Calculations on AlIn2N2P (P3m1) with r2SCAN yield a softest optical mode frequency at q = 0 (negative if unstable) of 36.44 cm^-1.

Calculations on Bi2O2Te (I4/mmm) (+1% uniaxial strain along [001]) with HSE06 yield a softest optical mode frequency at q = 0 (negative if unstable) of 24.43 cm^-1.

With BEEF-vdW, we obtain for CdI2-type SiS2 (P-3m1) (+1% uniaxial strain along [11-20], other dimensions held) a softest optical mode frequency at q = 0 (negative if unstable) of 223.3 cm^-1.

With PBEsol, we obtain for V6GeAs (Pm-3) a softest optical mode frequency at q = 0 (negative if unstable) of 152.3 cm^-1, an electron-phonon coupling constant λ of 0.694 and an electron mean free path (EMFP) at 300 K of 1.790 nm.